Formula, Symmetry, System, Functional, Remark, Result
Rb2SeBr6, Fm-3m, -, rev-vdW-DF2, -, reaction energy for loss of bromine as a solid 0.37 eV per Br atom
orthorhombic Br₃CsSn, -, -, r2SCAN+rVV10, -, reaction energy for loss of bromine as a solid 1.33 eV per Br atom; first-step mass loss due to Br release 24.4 %
Br₆PtTe₂, P1̄, -, rev-vdW-DF2, the crystal is unstable, reaction energy for loss of bromine as a solid 0.20 eV per Br atom
vacancy-ordered double perovskite Br₆Cs₂Pd, Fm3̄m, -, optB86b-vdW, -, reaction energy for loss of bromine as a solid 0.50 eV per Br atom
cesium zinc bromide CsZnBr₃, Pm3̄m, -, r2SCAN+rVV10, the crystal is unstable, reaction energy for loss of bromine as a solid 1.14 eV per Br atom
BrLaS, P2₁/c, -, r2SCAN+D4, -, reaction energy for loss of bromine as a solid 2.44 eV per Br atom; first-step mass loss due to Br release 31.9 %
lanthanum ruthenium bromide La₂Ru₂Br, P6̄m2, species: Br, r2SCAN+rVV10, -, reaction energy for loss of bromine as a solid 3.16 eV per Br atom; first-step mass loss due to Br release 14.3 %